Simulation summary

* NbNi2 (Immm), +1.2% biaxial strain in the (001) plane: r²SCAN longest distance from Ni to its first shell of neighbours 2.838 Å, strain normal to the (001) plane -0.952 %
* MnMgSe2 (Cm): r²SCAN (remark: not the ground state) net moment 1.25 μB per atom
* Cd2Cs2F4BrCl (I4mm): Hartree-Fock theoretical band gap 11.75 eV
* BiSb3P4Te4 (P1): rVV10 volume 32.3 Å³ per atom
* PbIrV (F-43m): LDA (remark: doubtful) hole mass (harmonic mean over directions) 0.934 m_e
* BiAuSr2O6 (C2/m): optB86b-vdW (remark: doubtful) mean electron mass 0.69 electron masses
* Ca3Al2GaSi2NbO14 (C2): LDA theoretical band gap 3.85 eV
* ordered In0.5Ga0.5Y2P3 (Cm): MACE-MPA-0 (machine-learned potential) (remark: doubtful: the cell is unstable against strain in DFT) bulk modulus 60 GPa
* Bi2SrS6 (P-31m): r²SCAN (remark: without LO-TO splitting) top optical phonon 300 cm⁻¹
* Co2CsP2 (I4/mmm): GAM volume 20.4 Å³ per atom
* CuGaOS (R-3m): GGA-PBEsol energy of formation -0.77 eV per atom
* trigonal Se (P3121), +2.25% shear strain between [0001] and [1-100]: PET-MAD-S 1.6+D3(BJ) (machine-learned potential) lowest optical phonon at the zone centre (negative if imaginary) 94.17 cm⁻¹
* ordered TaSi0.5Ge0.5 (Cmmm): HSE12 density of states within about 0.2 eV of the Fermi level 0.296 states/eV per atom, mean Fermi velocity 10.04 10⁵ m/s
* Sr2Mg2SiGe (P4mm), -1.5% uniaxial strain along [110]: r²SCAN density of states within about 0.2 eV of the Fermi level 0.045 states/eV per atom, energy relative to the unstrained cell 1.568 meV/atom, uniaxial stress, positive in tension -1.308 GPa
* LiRb2OCl (P4/mmm): MS0 hole mass (harmonic mean over directions) 1.725 m_e
* AuNiZr2 (P4mm): GGA-PBEsol energy of formation -0.41 eV per atom
* SrCaCdAsSb (Cmc21), +1% uniaxial strain along [100]: HSE06 (remark: without LO-TO splitting) top optical phonon 216 cm⁻¹
* Cd3BeS4 (P-43m), +0.5% (001) biaxial strain: BLYP+D3(BJ) energy relative to the unstrained cell 0.223 meV/atom, mean in-plane stress, positive in tension 0.326 GPa
* TiNbN2 (Pmc21): SevenNet-0 (machine-learned potential) energy of formation -1.28 eV per atom
* Al2TaTi (Cmmm): r²SCAN (remark: without LO-TO splitting) top optical phonon 339 cm⁻¹
* YAu4CuGa2 (P4/mmm): PET-OMAD-S (machine-learned potential) shear modulus (Hill average) 20.86 GPa, Young's modulus (Hill average) 58.83 GPa, elastic constant C11 147.1 GPa, elastic constant C12 78.61 GPa, elastic constant C13 101.2 GPa, elastic constant C33 126.2 GPa
* AlSc2YN4 (R-3m), 6 GPa: r²SCAN (remark: without LO-TO splitting) top optical phonon 706 cm⁻¹
* ordered Rb0.5Li0.5IO3 (Pm): SevenNet-l3i5 (machine-learned potential) lowest optical phonon at the zone centre (negative if imaginary) 36.65 cm⁻¹
* Ag3CoC6N6 (P-31m): LDA (remark: doubtful: it relaxed to a cell whose proportions differ from the given one's by over 8%) static permittivity 5.1